First-principles data

C6N4Se2Cl2 (P4_2/m) was studied in r²SCAN+D4, where its volume per atom equals 17.6 Å³ per atom.